Computed values

Ac2ONBr in I-4m2 / r2SCAN+rVV10 / electron mass m* in the basal (ab) plane 0.30 mₑ / electron effective mass along [001] 3.7 mₑ